Calculations on gaseous TiCp2 (name: bis(cyclopentadienyl)titanium) with G0W0@ωB97X-D3(BJ)//ωB97X-D3(BJ) (remark: not checked against measurements) yield a binding energy of occupied level 1 (counted from the highest, with levels of like energy grouped) of 5.9 eV, a binding energy of occupied level 2 (counted from the highest, with levels of like energy grouped) of 6.4 eV, a binding energy of occupied level 3 (counted from the highest, with levels of like energy grouped) of 8.6 eV, a binding energy of occupied level 4 (counted from the highest, with levels of like energy grouped) of 8.9 eV, a binding energy of occupied level 5 (counted from the highest, with levels of like energy grouped) of 12.5 eV and a binding energy of occupied level 6 (counted from the highest, with levels of like energy grouped) of 13.0 eV.

With r2SCAN+rVV10, we obtain for one CO2 molecule in boron-doped amorphous silica (4 B per 15 Si, Si30B8O72 supercell) (at one cell's bottleneck, in a ring of 6 Si, 1 B and 7 O atoms, centred 1.88 Å from the nearest atom of the undisturbed glass, closest contact C to O 2.43 Å) (remark: the glass is a bond-switching model) a length of the hop over the barrier of 4.6 Å, a largest net move of an atom of the glass in the hop over the barrier of 0.5 Å, a barrier of that single hop from its shallower side (at coarser settings) of 0.03 eV and a barrier of that single hop from its deeper side (at coarser settings) of 1.41 eV.